First-principles data

Calculations on C₄₀Si₃₉Ti in Pm with r²SCAN with the gap of HSE06, with independent particles yield a 532 nm k value of the film of 0.00 and a film RI at 532 nm of 2.65.

Calculations on LiNb₁₃O₃₃ in C2/m with r²SCAN with the gap of HSE06, with independent particles yield a 532 nm k value of the film of 0.00 and a film RI at 532 nm of 2.24.